When Cu5Al [Cmmm] (on the lattice of Ni5Al) is calculated with LDA, the electronic density of states near the Fermi level (within about 0.2 eV) is 0.281 states/eV per atom.
We ran vdW-DF3-opt2 on PdPt [R-3m] and found that its electronic density of states near the Fermi level (within about 0.2 eV) is 1.971 states/eV per atom and its mean Fermi velocity ⟨v$_{F}$⟩ is 3.283 10⁵ m/s.
We ran HSE06 on MoPt [Pmma] and found that its electronic density of states near the Fermi level (within about 0.2 eV) is 0.396 states/eV per atom and its mean Fermi velocity ⟨v$_{F}$⟩ is 6.431 10⁵ m/s.
When ZnY3N [Pmmm] is calculated with LDA, the electronic density of states near the Fermi level (within about 0.2 eV) is 0.672 states/eV per atom.
When cubic RbRaF$_{6}$ [Pm$\bar{3}$] (-1% uniaxial strain parallel to [001]) is calculated with r2SCAN, the electronic density of states near the Fermi level (within about 0.2 eV) is 1.342 states/eV per atom, the E(ε) − E(0) is 0.102 meV per atom and the σ$_{uniaxial}$ (tensile > 0) is -0.239 GPa.
When tetragonal Ge$_{2}$C [I$\bar{4}$m2] is calculated with MS-B86bl, the electronic density of states near the Fermi level (within about 0.2 eV) is 0.038 states/eV per atom.
When orthorhombic Mo$_{2}$Ru$_{3}$Ag$_{3}$ [Amm2] is calculated with PBEsol, the electronic density of states near the Fermi level (within about 0.2 eV) is 0.678 states/eV per atom, the shear modulus (VRH average) is 86.61 GPa, the isotropic Young's modulus in the Voigt–Reuss–Hill (VRH) scheme is 226.6 GPa, the Poisson's ratio (Hill) is 0.308, the polycrystalline longitudinal sound velocity is 5.250 km s⁻¹ and the shear sound speed (polycrystalline) is 2.764 km s⁻¹.
We ran PBEsol on tetragonal Ti$_{3}$Ir$_{2}$Pt [P4/mmm] (under biaxial strain of +2.4% in the (001) plane) and found that its electronic density of states near the Fermi level (within about 0.2 eV) is 1.095 states/eV per atom, its E(ε) − E(0) is 16.80 meV per atom and its half-trace of the in-plane stress tensor (compression negative) is 5.839 GPa.
When hexagonal W$_{2}$Ti$_{3}$C$_{5}$ [P$\bar{6}$m2] is calculated with WC, the electronic density of states near the Fermi level (within about 0.2 eV) is 0.652 states/eV per atom, the spin polarisation near the Fermi level is 6.76 % and the max. atomic spin moment m$_{s}$ is 0.294 μB.
We ran HSE06 on tetragonal TiNb$_{2}$Mo$_{5}$ [I4/mmm] and found that its electronic density of states near the Fermi level (within about 0.2 eV) is 0.666 states/eV per atom.
We ran HSE06+D3(BJ) on 1T-PtTe$_{2}$ and found that its electronic density of states near the Fermi level (within about 0.2 eV) is 0.315 states/eV per atom.
We ran revTPSS on Mo3WN4 [P-6m2] (+0.8% uniaxial strain along [11-20]) and found that its electronic density of states near the Fermi level (within about 0.2 eV) is 0.517 states/eV per atom.
We ran MS-PBEl on TiGa [Cmcm] and found that its electronic density of states near the Fermi level (within about 0.2 eV) is 0.717 states/eV per atom and its mean Fermi velocity ⟨v$_{F}$⟩ is 3.974 10⁵ m/s.
We ran PBEsol on CoB2 [P63/mmc] and found that its electronic density of states near the Fermi level (within about 0.2 eV) is 0.416 states/eV per atom.
When orthorhombic ordered Hf$_{0.75}$Ti$_{0.25}$Ir [Imm2] (under biaxial strain of -1.5% in the (100) plane) is calculated with r2SCAN, the electronic density of states near the Fermi level (within about 0.2 eV) is 0.628 states/eV per atom, the E(ε) − E(0) is 10.58 meV per atom and the half-trace of the in-plane stress tensor (compression negative) is -6.723 GPa.
When rhombohedral Ta$_{2}$MoN$_{3}$ [R32] (+2% uniaxial strain parallel to [0001]) is calculated with HSE06, the electronic density of states near the Fermi level (within about 0.2 eV) is 0.336 states/eV per atom, the E(ε) − E(0) is 9.365 meV per atom and the σ$_{uniaxial}$ (tensile > 0) is 14.12 GPa.
When Nb3Cu2Al [P4/mmm] is calculated with HSE06, the electronic density of states near the Fermi level (within about 0.2 eV) is 0.517 states/eV per atom.
We ran optB88-vdW on orthorhombic SnGe$_{2}$ [Imm2] and found that its electronic density of states near the Fermi level (within about 0.2 eV) is 0.078 states/eV per atom.
When tetragonal HfAg$_{5}$ [P4/mmm] (under biaxial strain of -1% in the (001) plane) is calculated with PBEsol, the electronic density of states near the Fermi level (within about 0.2 eV) is 0.518 states/eV per atom, the E(ε) − E(0) is 1.199 meV per atom and the half-trace of the in-plane stress tensor (compression negative) is -1.103 GPa.
When orthorhombic V$_{2}$Rh$_{3}$ [Immm] (external pressure of 4 GPa) is calculated with HSE06, the electronic density of states near the Fermi level (within about 0.2 eV) is 0.670 states/eV per atom.
When trigonal ordered GeSSe$_{0.5}$Te$_{0.5}$ [P3m1] is calculated with r2SCAN+rVV10, the electronic density of states near the Fermi level (within about 0.2 eV) is 0.410 states/eV per atom.
We ran rSCAN on NbSi3C3Sn [Pm] and found that its electronic density of states near the Fermi level (within about 0.2 eV) is 0.318 states/eV per atom.
When Cd3Ga2 [P-3m1] is calculated with MS-B86bl, the electronic density of states near the Fermi level (within about 0.2 eV) is 0.327 states/eV per atom.
We ran PBEsol on cubic Ti$_{4}$O [Pm$\bar{3}$m] and found that its electronic density of states near the Fermi level (within about 0.2 eV) is 0.771 states/eV per atom, its shear modulus (VRH average) is 87.54 GPa, its isotropic Young's modulus in the Voigt–Reuss–Hill (VRH) scheme is 222.7 GPa, its second-order elastic constant C$_{11}$ is 261.9 GPa, its second-order elastic constant C$_{12}$ is 113.4 GPa and its second-order elastic constant C$_{44}$ is 97.73 GPa.
When NiAs-type TiAs [P63/mmc] is calculated with r2SCAN+rVV10, the electronic density of states near the Fermi level (within about 0.2 eV) is 0.750 states/eV per atom and the mean Fermi velocity ⟨v$_{F}$⟩ is 3.186 10⁵ m/s.
We ran PBEsol on Si4GeSn3 [P2] (+2.4% uniaxial strain along [001], other dimensions held) and found that its electronic density of states near the Fermi level (within about 0.2 eV) is 0.044 states/eV per atom, its E(ε) − E(0) is 4.555 meV per atom and its σ$_{uniaxial}$ (tensile > 0) is 2.386 GPa.
We ran TPSS on Ba2SnNbO6 [Fm-3m] and found that its electronic density of states near the Fermi level (within about 0.2 eV) is 0.185 states/eV per atom.
We ran r2SCAN on Sc2RuPt [P4/mmm] and found that its electronic density of states near the Fermi level (within about 0.2 eV) is 0.233 states/eV per atom, its shear modulus (VRH average) is 70.62 GPa, its isotropic Young's modulus in the Voigt–Reuss–Hill (VRH) scheme is 184.0 GPa, its second-order elastic constant C$_{11}$ is 261.5 GPa, its second-order elastic constant C$_{12}$ is 108.1 GPa and its second-order elastic constant C$_{13}$ is 96.90 GPa.
When cubic Co$_{2}$AlSi [Fm$\bar{3}$m] (under biaxial strain of +0.8% in the (110) plane) is calculated with HISS, the electronic density of states near the Fermi level (within about 0.2 eV) is 0.187 states/eV per atom, the spin polarisation near the Fermi level is 18.09 %, the max. atomic spin moment m$_{s}$ is 0.983 μB, the E(ε) − E(0) is 1.846 meV per atom and the half-trace of the in-plane stress tensor (compression negative) is 3.431 GPa.
When rhombohedral VS$_{2}$ [R$\bar{3}$m] (under biaxial strain of -0.8% in the (0001) plane) is calculated with TM, the electronic density of states near the Fermi level (within about 0.2 eV) is 0.499 states/eV per atom, the mean Fermi velocity ⟨v$_{F}$⟩ is 3.674 10⁵ m/s, the spin polarisation near the Fermi level is 3.80 % and the max. atomic spin moment m$_{s}$ is 0.521 μB.
We ran LDA on monoclinic La$_{4}$CSeS$_{2}$ [P2/m] and found that its electronic density of states near the Fermi level (within about 0.2 eV) is 0.375 states/eV per atom.
We ran r2SCAN on orthorhombic PdNi$_{2}$AgSn$_{2}$ [Cmmm] (+2.4% (100) biaxial strain, out-of-plane dimension fixed) and found that its electronic density of states near the Fermi level (within about 0.2 eV) is 0.516 states/eV per atom, its E(ε) − E(0) is 15.64 meV per atom and its half-trace of the in-plane stress tensor (compression negative) is 5.493 GPa.